SrPt2ZnIn in I-4m2
functional: DFT (r2SCAN)
occupation n_5d per Pt atom: 9.3
band center ε_5d − E_F of occupied Pt states: -3.15 eV
occupation n_3d per Zn atom: 10
band center ε_3d − E_F of occupied Zn states: -7.31 eV
occupation n_5s per In atom: 1.4
band center ε_5s − E_F of occupied In states: -5.96 eV

C2O3F6 in P-1
functional: r2SCAN+rVV10
occupation n_2p per C atom: 1.1
C 2p-band center vs. VBM (occupied states): -7.81 eV
occupation n_2p per O atom: 4.0
O 2p-band center vs. VBM (occupied states): -3.43 eV
occupation n_2p per F atom: 5.3
F 2p-band center vs. VBM (occupied states): -4.38 eV

UFeGa in P-62m
functional: DFT (r2SCAN)
occupation n_4s per Ga atom: 1.0
band center ε_4s − E_F of occupied Ga states: -6.77 eV
occupation n_4p per Ga atom: 2.1
band center ε_4p − E_F of occupied Ga states: -2.82 eV

FrCmPo2 in R-3m
functional: r2SCAN+rVV10
Cm 6d PDOS per atom integrated over occupied states: 1.8
occupied Cm 6d band center relative to the VBM: -2.38 eV
Cm 5f PDOS per atom integrated over occupied states: 7.1
occupied Cm 5f band center relative to the VBM: -3.42 eV
occupation n_6p per Po atom: 4.7
Po 6p-band center vs. VBM (occupied states): -1.54 eV

Fe3(AsO4)2(O2)4 in P1
functional: r2SCAN+U
occupation n_2p per O atom: 4.5
O 2p-band center vs. VBM (occupied states): -3.48 eV

ZnMnSn2O6 in R3
functional: r2SCAN+U
occupation n_3d per Zn atom: 9.9
Zn 3d-band center vs. VBM (occupied states): -5.26 eV
occupation n_3d per Mn atom: 5.2
Mn 3d-band center vs. VBM (occupied states): -2.11 eV
occupation n_5s per Sn atom: 0.6
Sn 5s-band center vs. VBM (occupied states): -7.38 eV

ZrCu8In3 in R3m
functional: DFT (r2SCAN)
occupation n_4d per Zr atom: 3.2
band center ε_4d − E_F of occupied Zr states: -2.82 eV
occupation n_3d per Cu atom: 9.7
band center ε_3d − E_F of occupied Cu states: -3.41 eV
occupation n_5s per In atom: 1.2
band center ε_5s − E_F of occupied In states: -6.26 eV

Ca2La3Mg2 in Cmmm
functional: DFT (r2SCAN)
occupation n_5d per La atom: 2.5
band center ε_5d − E_F of occupied La states: -0.87 eV
occupation n_4f per La atom: 0.1
band center ε_4f − E_F of occupied La states: -0.51 eV

C6H6N4S2 in P2_1/c
functional: r2SCAN+rVV10
occupation n_2p per C atom: 2.5
C 2p-band center vs. VBM (occupied states): -5.94 eV
occupation n_1s per H atom: 0.5
H 1s-band center vs. VBM (occupied states): -8.20 eV
occupation n_2p per N atom: 3.9
N 2p-band center vs. VBM (occupied states): -5.51 eV

YGe2NbO8 in I-4m2
functional: DFT (r2SCAN)
occupation n_4d per Nb atom: 2.4
Nb 4d-band center vs. VBM (occupied states): -3.59 eV
occupation n_2p per O atom: 4.9
O 2p-band center vs. VBM (occupied states): -2.14 eV

Zr6AgAu in Pm-3
functional: DFT (r2SCAN)
occupation n_4d per Zr atom: 3.1
band center ε_4d − E_F of occupied Zr states: -1.22 eV
occupation n_4d per Ag atom: 9.6
band center ε_4d − E_F of occupied Ag states: -5.13 eV
occupation n_5d per Au atom: 9.4
band center ε_5d − E_F of occupied Au states: -5.04 eV

Pt3Sb2 in Ibam
functional: DFT (r2SCAN)
occupation n_5d per Pt atom: 9.1
band center ε_5d − E_F of occupied Pt states: -3.53 eV
occupation n_5s per Sb atom: 1.7
band center ε_5s − E_F of occupied Sb states: -9.92 eV
occupation n_5p per Sb atom: 3.2
band center ε_5p − E_F of occupied Sb states: -4.54 eV